Relaxed structures from a DFT study of interstitial Ga near the interface of amorphous Al2O3 on amorphous InGaZn4O7

They can include metastable forms and reference structures, such as a clean host or a free molecule. Learned potentials proposed many of the starting structures, and made any amorphous part.

A periodic cell (Al52Ga12In11O155Zn44, charge +3), relaxed in r2SCAN:
274
Lattice="11 0 0 0 11 0 0 0 25.5228" pbc="T T T"
Zn 10.328 7.843 0.048
Zn 0.526 1.376 0.117
O 5.571 3.983 0.14
O 8.409 7.618 0.139
Al 10.653 4.596 0.391
Zn 5.09 8.593 0.389
Ga 6.633 0.467 0.458
In 7.333 5.656 0.523
Zn 2.163 7.044 0.541
O 6.979 9.691 0.606
O 3.247 8.903 0.801
Zn 8.54 2.372 1.4
O 2.998 5.555 1.45
O 6.011 7.105 1.468
O 3.86 1.867 1.629
O 10.367 1.644 1.766
O 6.771 1.338 2.096
O 7.7 4.05 2.105
In 7.781 8.346 2.082
In 5.568 3.141 2.197
O 10.829 4.494 2.2
O 1.19 7.581 2.259
Zn 4.456 6.415 2.43
Zn 10.687 10.928 2.536
Zn 1.417 5.649 2.685
Zn 2.643 9.018 2.689
O 8.977 6.77 2.823
O 9.505 9.482 2.869
Ga 3.027 1.025 3.046
O 1.6 10.72 2.965
Zn 0.291 2.757 3.172
Zn 10.6 7.837 3.313
O 4.851 4.779 3.401
Zn 6.061 0.212 3.526
In 9.035 4.864 3.616
O 3.863 7.778 3.712
O 6.963 9.414 3.662
O 4.173 10.707 3.675
O 2.064 2.397 3.87
O 4.944 2.254 4.14
Ga 8.629 10.166 4.483
O 1.902 5.423 4.594
Zn 5.464 8.47 4.554
O 10.204 0.284 4.707
O 10.229 3.381 4.782
In 3.358 3.791 4.781
Zn 5.917 5.35 4.883
O 0.84 8.418 4.867
Zn 0.966 10.401 4.885
O 7.422 0.546 5.123
Zn 2.549 7.299 5.089
O 7.564 4.244 5.178
O 9.703 6.234 5.419
O 6.524 7.01 5.464
Zn 4.156 0.032 5.616
In 6.294 2.451 5.669
Zn 9.628 1.684 5.904
O 8.918 8.969 5.9
In 0.333 4.792 5.981
Ga 8.204 7.268 5.983
O 5.315 9.556 6.114
O 2.291 0.047 6.169
O 4.883 4.235 6.206
In 10.778 7.976 6.603
O 1.947 3.548 6.711
O 3.237 7.809 6.842
Zn 6.723 10.716 6.82
O 5.223 1.177 6.915
Ga 8.24 4.163 6.898
Zn 1.659 1.63 6.978
O 8.009 2.293 7.061
O 0.815 6.293 7.439
Zn 2.468 9.523 7.481
O 10.796 1.482 7.566
O 9.851 4.399 7.666
Zn 5.038 8.551 7.711
Zn 5.013 5.17 7.863
O 8.739 7.155 7.854
O 0.617 9.273 7.9
O 6.962 4.429 8.261
Zn 2.55 6.764 8.289
O 6.757 9.828 8.542
Zn 4.26 0.992 8.555
Ga 2.255 3.793 8.557
O 5.565 6.905 8.58
Zn 0.11 10.912 8.675
Zn 7.067 2.447 8.811
Zn 10.281 2.833 8.835
O 3.868 10.071 8.784
O 2.645 2.019 8.881
Zn 10.54 5.826 8.88
Zn 7.388 6.12 9.005
O 3.429 5.077 9.057
In 8.411 8.783 9.196
O 0.69 4.034 9.559
O 9.545 10.377 9.744
O 5.734 1.529 9.844
O 8.729 2.34 10.046
O 2.589 7.601 9.994
O 1.265 0 10.266
O 10.522 7.057 10.325
Zn 5.821 10.376 10.264
Zn 5.465 7.35 10.462
O 7.576 7.331 10.485
In 2.913 9.608 10.686
Ga 8.679 0.607 10.881
In 2.176 1.742 11.023
Ga 1.175 7.272 11.102
Zn 3.517 5.181 11.223
O 6.581 3.942 11.327
O 4.87 8.969 11.299
Ga 5.368 2.499 11.388
O 3.698 3.249 11.448
Zn 10.858 10.066 11.445
Ga 8.351 3.575 11.451
Zn 0.467 4.441 11.505
O 7.271 10.677 11.471
O 3.643 0.376 11.703
O 9.557 4.905 11.67
Zn 9.03 7.051 11.771
O 4.976 6.215 11.984
O 1.258 8.859 12.017
O 9.962 0.604 12.147
O 1.762 5.786 12.098
O 0.791 2.708 12.244
O 9.472 8.791 12.601
Zn 6.448 5.344 12.842
O 8.418 2.527 12.978
O 5.639 1.662 13.104
Zn 4.783 7.924 13.054
Zn 7.81 9.695 13.064
Ga 10.245 2.07 13.254
Al 4.172 0.524 13.37
O 8.049 6.303 13.538
Zn 0.062 8.637 13.697
Zn 9.704 5.372 13.774
O 3.033 7.569 13.874
Zn 4.322 3.266 14.112
Al 2.044 6.093 14.05
O 6.438 8.413 14.073
O 3.219 1.637 14.225
Ga 7.051 2.366 14.215
Zn 1.636 2.678 14.203
O 2.741 4.429 14.232
O 0.221 6.706 14.172
O 6.21 4.083 14.342
O 4.27 9.986 14.303
O 10.444 3.761 14.364
O 0.221 1.301 14.533
O 7.218 10.763 14.608
O 1.268 9.672 14.832
Al 7.613 7.357 14.962
Al 2.882 8.948 14.958
Al 5.825 9.824 15.265
Al 0.373 0.002 15.618
O 7.805 1.926 15.828
O 9.124 7.814 15.801
O 1.787 6.027 15.944
Al 8.144 0.217 16.03
O 4.325 5.705 15.994
Al 0.15 6.754 16.028
O 9.707 10.418 15.957
O 4.593 3.249 16.148
Al 10.735 3.777 16.102
Al 5.894 4.814 16.073
O 1.474 3.263 16.247
Al 2.941 4.46 16.152
O 6.793 6.419 16.166
O 5.329 0.178 16.551
O 10.1 5.428 16.551
O 3.206 8.435 16.595
O 6.455 8.94 16.676
O 7.384 4.201 16.999
Al 9.734 8.968 16.987
O 0.877 0.537 17.131
Al 4.832 1.8 17.131
O 0.349 8.222 17.058
O 9.835 2.893 17.26
Al 3.524 6.508 17.417
Al 1.596 2.014 17.553
Al 7.941 2.576 17.575
Al 8.58 5.371 17.558
O 7.733 0.045 17.758
Al 6.429 7.478 17.773
Al 1.936 8.671 17.84
O 3.27 1.549 17.931
O 3.041 4.748 17.922
Al 6.082 10.267 17.984
O 6.156 2.363 18.221
O 5.051 6.53 18.4
O 7.802 6.629 18.534
O 2.433 7.213 18.629
O 9.464 9.44 18.675
O 1.079 2.966 18.937
O 2.235 10.048 18.854
O 5.925 8.824 19.038
O 8.771 1.928 19.127
Al 10.191 3.088 19.124
O 9.177 4.599 19.108
O 5.085 0.156 19.319
Al 8.937 0.161 19.264
Al 3.322 0.373 19.261
Al 2.493 4.211 19.49
Al 5.731 3.107 19.746
O 3.925 3.108 20.085
O 6.455 4.703 20.066
O 1.111 5.321 20.074
Al 5.18 5.933 20.058
O 0.717 8.428 20.138
Al 9.991 8.523 20.074
Al 8.173 5.64 20.157
O 10.662 0.263 20.266
Al 2.001 6.985 20.335
Al 1.181 10.161 20.416
O 9.31 7.02 20.479
Al 4.998 8.657 20.547
O 3.552 5.586 20.614
O 7.745 10.792 20.573
O 2.432 0.456 20.802
Al 6.093 0.345 20.856
O 10.504 3.041 20.966
O 3.281 8.348 20.985
O 5.836 7.174 21.147
O 5.872 2.061 21.166
Al 0.548 4.378 21.422
Al 10.722 1.434 21.679
O 9.542 9.194 21.681
O 5.281 9.986 21.654
Al 4.19 2.611 21.827
O 2.171 3.76 22.021
O 8.394 5.539 22.034
O 1.805 6.664 22.148
Al 9.023 7.284 22.208
Al 8.367 10.453 22.25
O 0.945 10.08 22.361
O 9.227 1.088 22.548
Al 3.268 5.34 22.479
Al 2.321 0.321 22.6
O 3.931 1.14 22.798
O 4.672 4.068 22.77
Al 2.956 8.067 22.765
O 6.82 0.3 23.025
O 1.034 1.629 22.963
O 10.797 4.811 22.991
Al 5.945 7.223 23.016
O 7.604 7.956 22.957
O 4.195 6.82 23.128
Al 8.971 4.555 23.339
O 10.417 7.494 23.349
Al 10.594 9.347 23.337
O 7.552 3.362 23.373
Al 5.037 10.555 23.378
Al 7.887 1.644 23.547
O 3.239 9.827 23.492
Al 0.859 6.345 23.696
Al 1.625 3.292 23.761
Al 6.016 4.19 23.89
O 8.926 9.907 23.936
O 2.262 5.095 24.069
O 6.501 5.855 24.083
O 5.733 8.84 24.098
O 1.96 7.83 24.291
Al 7.621 8.858 24.536
O 3.031 2.766 24.721
Al 2.107 9.551 25.019
O 5.022 0.396 25.077
O 0.408 3.216 25.131
O 9.043 4.709 25.143
O 0.266 9.512 25.079
O 7.991 1.488 25.283
O 2.117 0.324 25.433
Al 3.571 1.333 25.49
Zn 3.531 4.433 25.517
O 0.324 6.161 25.483

A periodic cell (Al52Ga12In11O155Zn44, charge +3), relaxed in r2SCAN:
274
Lattice="11 0 0 0 11 0 0 0 25.5228" pbc="T T T"
Zn 3.541 4.393 0.01
Zn 0.531 1.318 0.12
O 5.514 3.924 0.157
O 8.53 7.707 0.184
Al 10.671 4.569 0.359
Zn 2.251 6.939 0.392
Zn 10.496 7.866 0.355
Zn 5.079 8.599 0.378
Ga 6.646 0.479 0.452
In 7.496 5.775 0.621
O 7.001 9.71 0.603
O 3.205 8.823 0.787
Zn 8.581 2.333 1.379
O 2.99 5.553 1.465
O 6.008 7.165 1.469
O 3.9 1.857 1.642
O 10.39 1.573 1.784
O 6.825 1.346 2.08
O 7.705 3.986 2.082
O 0.898 7.572 2.128
In 7.76 8.422 2.111
In 5.618 3.158 2.191
O 10.825 4.463 2.166
Zn 4.476 6.426 2.407
Zn 1.364 5.671 2.614
O 8.734 6.616 2.647
Zn 2.398 8.89 2.603
Zn 10.653 10.877 2.626
Ga 3.034 0.956 2.993
O 9.523 9.376 3.005
O 1.612 10.684 2.954
Zn 0.324 2.74 3.146
O 4.868 4.804 3.411
Zn 10.472 7.659 3.476
Zn 6.157 0.375 3.61
In 8.992 4.792 3.589
O 3.771 7.818 3.616
O 6.985 9.517 3.705
O 4.267 10.774 3.712
O 2.115 2.362 3.848
O 5.127 2.28 4.179
Zn 5.29 8.751 4.372
O 1.899 5.427 4.52
Ga 8.663 10.143 4.601
O 10.216 3.37 4.715
In 3.373 3.801 4.732
O 10.25 0.258 4.754
O 0.933 8.46 4.833
Zn 5.863 5.497 4.912
Zn 1.055 10.435 4.911
O 9.842 6.428 5.127
Zn 2.565 7.277 5.062
O 7.546 0.576 5.262
O 7.582 4.5 5.28
O 6.406 7.22 5.461
Zn 4.214 0.279 5.609
In 6.381 2.634 5.752
Zn 9.546 1.716 5.897
In 0.315 4.814 5.893
Ga 8.185 7.2 5.87
O 8.936 8.897 6.02
O 5.218 9.665 6.086
O 2.369 0.11 6.18
O 4.854 4.296 6.185
In 10.866 8.082 6.574
O 1.915 3.57 6.674
O 3.313 7.756 6.787
Zn 6.688 10.725 6.859
O 5.308 1.299 6.976
Zn 1.6 1.651 6.951
O 8.048 2.503 7.078
Ga 8.206 4.497 7.082
Zn 5.309 8.148 7.207
O 0.786 6.335 7.369
Zn 2.753 9.556 7.45
O 10.765 1.409 7.539
O 8.407 6.433 7.548
O 9.966 4.32 7.577
O 0.857 9.267 7.88
Zn 4.938 5.018 7.951
Zn 2.514 6.792 8.233
O 6.816 4.364 8.412
Zn 4.233 1.146 8.546
Ga 2.154 3.818 8.528
O 6.693 9.681 8.465
O 5.431 6.84 8.574
Zn 0.142 10.835 8.63
Zn 7.038 2.424 8.78
Zn 10.234 2.773 8.773
Zn 10.538 5.751 8.814
O 2.586 2.064 8.877
O 3.833 10.278 8.926
O 3.327 5.083 9.07
Zn 7.195 6.143 9.115
O 0.625 3.987 9.578
In 8.131 8.97 9.72
O 9.555 10.423 9.708
O 5.751 1.497 9.885
O 2.677 7.622 9.971
O 8.707 2.345 10.062
Zn 5.615 10.351 10.1
O 1.172 0.052 10.307
O 10.587 6.978 10.252
Zn 4.796 7.353 10.293
O 7.611 7.223 10.575
In 2.822 9.701 10.726
Ga 8.659 0.634 10.868
In 2.13 1.777 11.005
Ga 1.215 7.245 11.042
O 7.313 10.427 11.237
Zn 3.476 5.085 11.333
O 4.779 8.986 11.303
Ga 5.37 2.475 11.415
Ga 8.314 3.595 11.448
O 6.543 3.942 11.37
O 3.69 3.199 11.467
Zn 0.425 4.437 11.503
Zn 10.81 10.085 11.452
O 9.535 4.903 11.703
O 3.55 0.413 11.78
Zn 9.125 6.942 11.76
O 4.907 6.221 11.932
O 1.215 8.832 11.958
O 1.74 5.774 12.086
O 9.818 0.536 12.245
O 0.736 2.697 12.246
O 9.452 8.741 12.525
Zn 6.415 5.407 12.8
O 8.397 2.547 12.975
Zn 4.779 7.925 13.02
Zn 7.793 9.654 13.042
O 5.66 1.609 13.104
Ga 10.213 2.055 13.272
Al 4.151 0.532 13.415
O 8.025 6.282 13.567
Zn 0.047 8.61 13.656
Zn 9.649 5.332 13.837
O 3.015 7.556 13.855
Al 2.015 6.089 14.045
Zn 4.323 3.286 14.149
O 6.417 8.39 14.069
Ga 7.035 2.403 14.216
Zn 1.639 2.656 14.198
O 2.728 4.427 14.215
O 0.187 6.694 14.152
O 3.254 1.658 14.315
O 6.181 4.106 14.324
O 4.257 9.977 14.316
O 10.428 3.73 14.384
O 0.25 1.264 14.489
O 7.226 10.718 14.583
O 1.254 9.639 14.798
Al 7.593 7.345 14.976
Al 2.873 8.924 14.952
Al 5.819 9.807 15.265
Al 0.377 10.977 15.594
O 7.796 1.91 15.809
O 9.122 7.806 15.796
O 1.742 6.003 15.919
O 9.708 10.41 15.942
Al 8.138 0.201 16.007
O 4.306 5.71 15.997
Al 0.117 6.758 16.012
Al 10.744 3.775 16.115
Al 5.88 4.809 16.084
O 1.478 3.252 16.242
O 4.62 3.264 16.175
Al 2.913 4.478 16.154
O 6.777 6.412 16.185
O 5.348 0.172 16.547
O 10.083 5.419 16.544
O 3.196 8.418 16.591
O 6.461 8.929 16.677
O 7.388 4.184 16.985
Al 9.731 8.967 16.984
O 0.9 0.516 17.099
Al 4.844 1.793 17.132
O 0.344 8.216 17.05
O 9.839 2.876 17.254
Al 3.546 6.502 17.444
Al 1.61 1.992 17.541
Al 7.948 2.556 17.57
Al 8.575 5.352 17.564
O 7.746 0.038 17.743
Al 6.437 7.47 17.787
Al 1.93 8.659 17.842
O 3.283 1.536 17.933
O 3.035 4.749 17.922
Al 6.096 10.263 17.99
O 6.17 2.349 18.224
O 5.064 6.519 18.422
O 7.81 6.617 18.538
O 2.437 7.204 18.63
O 9.468 9.429 18.673
O 1.09 2.946 18.923
O 2.237 10.038 18.851
O 5.939 8.814 19.043
O 8.782 1.915 19.123
Al 10.203 3.072 19.122
O 9.182 4.581 19.106
O 5.098 0.148 19.323
Al 8.947 0.15 19.263
Al 3.332 0.356 19.265
Al 2.504 4.192 19.491
Al 5.744 3.098 19.748
O 3.938 3.102 20.096
O 6.469 4.692 20.067
O 1.125 5.3 20.069
Al 5.198 5.923 20.086
O 0.724 8.412 20.134
Al 9.996 8.507 20.073
Al 8.185 5.625 20.164
O 10.672 0.249 20.266
Al 2.011 6.966 20.336
Al 1.187 10.143 20.424
O 9.325 6.999 20.476
O 3.567 5.576 20.626
Al 5.018 8.643 20.559
O 7.751 10.787 20.564
O 2.441 0.433 20.802
Al 6.104 0.342 20.872
O 10.528 3.03 20.955
O 3.294 8.334 20.98
O 5.891 2.062 21.171
O 5.853 7.165 21.176
Al 0.562 4.368 21.425
Al 10.733 1.426 21.675
O 9.533 9.182 21.668
O 5.287 9.978 21.656
Al 4.224 2.619 21.848
O 2.182 3.755 22.038
O 8.382 5.539 22.037
O 1.82 6.637 22.143
Al 9.028 7.285 22.204
Al 8.393 10.464 22.241
O 0.952 10.056 22.373
O 9.224 1.111 22.525
Al 3.279 5.334 22.499
Al 2.336 0.31 22.596
O 3.945 1.137 22.795
O 4.698 4.079 22.801
Al 2.963 8.062 22.753
O 6.826 0.305 23.004
O 1.045 1.609 22.956
O 10.794 4.796 22.985
O 7.626 7.936 23
Al 5.965 7.22 23.066
O 4.205 6.823 23.153
Al 8.961 4.563 23.346
O 10.425 7.481 23.315
O 7.545 3.377 23.392
Al 10.604 9.307 23.373
Al 5.055 10.546 23.381
Al 7.884 1.657 23.528
O 3.255 9.822 23.494
Al 0.823 6.345 23.669
Al 1.623 3.27 23.763
O 8.953 9.932 23.92
Al 6.028 4.214 23.963
O 2.272 5.093 24.088
O 5.755 8.851 24.109
O 6.52 5.876 24.189
O 1.935 7.843 24.248
Al 7.685 8.867 24.556
O 3.014 2.741 24.729
Al 2.113 9.545 25.009
O 5.036 0.388 25.077
O 0.396 3.164 25.121
O 9.058 4.71 25.145
O 0.282 9.522 25.107
O 8.01 1.477 25.259
O 2.154 0.303 25.471
Al 3.595 1.329 25.498
O 0.346 6.128 25.453

A periodic cell (Al52Ga12In11O155Zn44, net moment 1 μB), relaxed in r2SCAN:
274
Lattice="11 0 0 0 11 0 0 0 25.5228" pbc="T T T"
Zn 0.51 1.322 0.125
Zn 3.501 4.379 0.056
O 5.464 3.903 0.155
O 8.528 7.717 0.163
Al 10.633 4.572 0.335
Zn 2.206 6.933 0.403
Zn 5.033 8.582 0.354
Ga 6.6 0.45 0.464
Zn 10.472 7.872 0.463
O 6.972 9.686 0.577
In 7.463 5.741 0.657
O 3.154 8.819 0.78
Zn 8.557 2.252 1.4
O 5.909 7.164 1.405
O 2.92 5.55 1.487
O 3.89 1.812 1.637
O 10.375 1.517 1.745
O 7.671 3.879 2.037
O 6.791 1.289 2.084
O 10.782 4.453 2.123
In 7.704 8.373 2.106
In 5.604 3.127 2.245
O 0.815 7.585 2.155
Zn 4.44 6.415 2.426
O 8.475 6.46 2.492
Zn 1.279 5.671 2.65
Zn 2.39 8.864 2.626
Zn 10.666 10.847 2.656
Ga 3.03 0.934 3.02
O 9.494 9.329 2.969
O 1.615 10.642 2.979
Zn 0.299 2.728 3.105
O 4.854 4.801 3.406
In 8.922 4.752 3.56
Zn 10.53 7.745 3.645
Zn 6.165 0.395 3.681
O 3.715 7.784 3.66
O 6.927 9.443 3.692
O 4.272 10.743 3.712
O 2.091 2.365 3.787
O 5.104 2.255 4.237
Zn 5.199 8.809 4.39
O 10.176 3.3 4.624
O 1.749 5.438 4.558
Ga 8.632 10.125 4.555
O 10.272 0.221 4.707
In 3.261 3.842 4.729
Zn 5.87 5.518 4.918
O 9.726 6.451 5.002
O 0.906 8.433 4.983
Zn 1.065 10.403 4.987
Zn 2.525 7.227 5.146
O 7.524 0.515 5.208
O 7.536 4.411 5.2
Zn 4.241 0.353 5.606
O 6.468 7.171 5.639
Zn 9.598 1.643 5.85
In 6.28 2.776 5.878
In 0.129 4.794 5.963
Ga 8.249 7.249 5.972
O 8.973 8.965 5.965
O 4.71 4.392 6.137
O 5.145 9.652 6.134
O 2.401 0.157 6.177
O 1.843 3.585 6.667
In 10.824 8.1 6.782
Zn 6.688 10.719 6.834
Ga 8.539 4.233 6.928
O 3.332 7.697 6.852
O 5.338 1.3 6.995
Zn 1.612 1.653 7.015
O 8.17 2.354 7.021
Zn 5.362 8.103 7.247
Zn 2.843 9.568 7.437
O 0.682 6.273 7.498
O 10.775 1.52 7.618
O 8.858 7.105 7.8
Zn 4.959 5.102 7.907
O 0.917 9.413 7.853
O 6.764 4.239 7.956
Zn 2.468 6.798 8.301
O 6.799 9.679 8.441
Ga 2.163 3.86 8.497
Zn 4.284 1.155 8.595
O 5.691 6.778 8.59
Zn 0.152 10.92 8.717
Zn 7.129 2.445 8.761
Zn 10.132 2.878 8.834
O 2.642 2.118 8.903
O 3.923 10.275 8.93
Zn 7.463 5.827 9.033
Zn 10.421 5.809 8.986
O 3.364 5.098 9.079
In 8.407 8.668 9.241
O 8.97 4.541 9.37
O 0.626 4.058 9.507
O 9.6 10.262 9.766
O 5.792 1.548 9.856
O 2.564 7.651 9.987
O 8.687 2.132 10.069
Zn 5.747 10.273 10.074
O 10.533 7.191 10.331
O 1.239 0.059 10.352
Zn 5.532 7.353 10.421
O 7.594 7.198 10.496
In 2.899 9.649 10.7
Ga 8.623 0.475 10.873
In 2.238 1.782 11.027
Ga 8.504 3.749 11.147
Ga 1.176 7.309 11.117
Zn 3.537 5.199 11.179
O 6.673 4.002 11.27
O 4.834 8.916 11.292
O 7.23 10.439 11.338
Ga 5.488 2.548 11.367
Zn 0.508 4.463 11.475
Zn 10.854 10.079 11.488
O 3.794 3.274 11.559
O 3.635 0.385 11.748
Zn 9.072 7.012 11.783
O 9.686 4.997 11.877
O 4.997 6.197 11.963
O 1.79 5.814 12.107
O 1.264 8.878 12.071
O 0.778 2.704 12.208
O 9.807 0.501 12.259
O 9.451 8.723 12.677
Zn 6.523 5.358 12.767
O 8.475 2.705 12.871
Zn 4.768 7.889 13.006
Zn 7.766 9.628 13.021
O 5.717 1.668 13.084
Ga 10.218 2.069 13.192
Al 4.217 0.563 13.376
O 8.043 6.28 13.614
Zn 0.057 8.616 13.719
Zn 9.701 5.337 13.836
O 3.05 7.567 13.904
Zn 4.326 3.323 13.984
Ga 7.14 2.466 14.114
Al 2.057 6.101 14.056
O 6.38 8.361 14.103
O 3.261 1.685 14.23
Zn 1.628 2.679 14.181
O 6.199 4.112 14.309
O 2.73 4.441 14.256
O 0.261 6.698 14.251
O 4.264 10.018 14.313
O 10.505 3.745 14.41
O 0.235 1.288 14.462
O 7.22 10.679 14.598
O 1.271 9.667 14.847
Al 2.892 8.969 14.949
Al 7.589 7.345 14.981
Al 5.811 9.789 15.256
Al 0.379 0.018 15.579
O 7.822 1.919 15.754
O 9.063 7.831 15.854
O 9.722 10.432 15.948
Al 8.144 0.208 15.971
Al 5.904 4.794 16.043
O 4.354 5.699 16.009
O 1.858 6.036 16.019
O 4.598 3.251 16.125
Al 10.765 3.776 16.127
Al 0.217 6.728 16.08
Al 2.994 4.419 16.155
O 6.82 6.393 16.221
O 1.501 3.257 16.266
O 5.329 0.173 16.549
O 10.124 5.43 16.595
O 3.209 8.46 16.595
O 6.392 8.92 16.695
O 7.402 4.17 16.962
Al 9.739 8.981 16.973
O 0.894 0.536 17.098
Al 4.831 1.795 17.09
O 0.347 8.223 17.068
O 9.851 2.866 17.252
Al 3.489 6.491 17.397
Al 7.954 2.548 17.529
Al 8.544 5.392 17.53
Al 1.609 2.003 17.551
O 7.739 0.044 17.715
Al 6.406 7.473 17.791
Al 1.941 8.681 17.829
O 3.283 1.54 17.932
O 3.075 4.716 17.94
Al 6.081 10.266 17.979
O 6.157 2.349 18.189
O 5.006 6.568 18.427
O 7.765 6.611 18.564
O 2.405 7.206 18.614
O 9.466 9.439 18.667
O 1.081 2.945 18.939
O 2.225 10.049 18.855
O 8.764 1.917 19.105
Al 10.181 3.083 19.108
O 9.154 4.586 19.081
O 5.961 8.832 19.066
Al 8.931 0.153 19.241
O 5.088 0.153 19.328
Al 3.327 0.366 19.268
Al 2.497 4.19 19.501
Al 5.723 3.084 19.716
O 6.431 4.682 20.037
O 3.921 3.077 20.104
O 1.102 5.307 20.052
Al 8.16 5.624 20.142
Al 5.166 5.919 20.062
O 0.711 8.42 20.144
Al 9.984 8.504 20.062
O 10.658 0.263 20.261
Al 1.992 6.967 20.323
Al 1.166 10.152 20.426
O 9.329 6.986 20.46
O 7.743 10.795 20.547
O 3.544 5.557 20.619
Al 5.012 8.628 20.551
O 2.427 0.428 20.806
Al 6.098 0.332 20.879
O 10.495 3.044 20.944
O 3.285 8.316 20.968
O 5.896 2.062 21.15
O 5.833 7.145 21.169
Al 0.527 4.387 21.414
O 9.502 9.181 21.643
O 5.267 9.965 21.644
Al 10.711 1.441 21.667
Al 4.245 2.603 21.842
O 2.138 3.773 22.026
O 8.34 5.54 22.009
O 1.802 6.632 22.132
Al 9.008 7.285 22.184
Al 8.384 10.47 22.224
O 0.919 10.066 22.376
O 9.202 1.122 22.517
Al 3.252 5.32 22.497
Al 2.313 0.311 22.602
Al 2.949 8.047 22.744
O 3.934 1.129 22.778
O 4.674 4.066 22.795
O 1.03 1.62 22.931
O 6.803 0.304 22.961
O 10.748 4.82 22.962
O 7.608 7.926 22.991
O 4.187 6.805 23.141
Al 5.95 7.202 23.063
Al 8.911 4.576 23.335
O 10.41 7.483 23.274
O 7.506 3.37 23.38
Al 10.582 9.295 23.384
Al 5.034 10.521 23.371
Al 7.853 1.652 23.526
O 3.233 9.808 23.471
Al 0.792 6.351 23.664
Al 1.608 3.272 23.756
O 8.93 9.934 23.896
Al 5.99 4.204 23.982
O 2.248 5.086 24.085
O 5.724 8.841 24.081
O 6.507 5.86 24.179
O 1.92 7.832 24.234
Al 7.677 8.855 24.555
O 2.992 2.735 24.726
Al 2.08 9.533 24.997
O 5.006 0.369 25.052
O 0.366 3.168 25.089
O 9.028 4.719 25.113
O 0.258 9.498 25.103
O 7.958 1.447 25.247
O 2.126 0.303 25.401
O 0.314 6.139 25.438
Al 3.574 1.319 25.496
